Formula, Space group, System, Functional, Ionization potential [eV]
RbLiPdF6, P312, "(11-20) surface plane, 10.5 Å thick", HSE06, 7.92